{"formula": "HfSc8Ge3N3", "sg": "P1", "case": "small pair separation", "xc": "r²SCAN", "minimum Hf–Hf separation [Å]": 3.118}
{"formula": "HfIn7Bi8", "sg": "C2", "case": "close pair", "xc": "PBEsol", "minimum Hf–Hf separation [Å]": 3.679}
{"formula": "HfPb5O8", "sg": "P1", "case": "intermediate defect pair", "xc": "HSE06", "minimum Hf–Hf separation [Å]": 3.814}
{"formula": "Hf2Nb16C15", "sg": "C2/m", "case": "intermediate defect pair", "xc": "r²SCAN", "minimum Hf–Hf separation [Å]": 4.347}